Calculated properties

triclinic Co3NiPt4Se16 (P1); PET-OMat-S (machine-learned potential) (remark: doubtful: it includes the strain energy of another functional's geometry); mixing energy relative to CoPtSe4 and NiPtSe4 in the P1 structure -2.156 meV/atom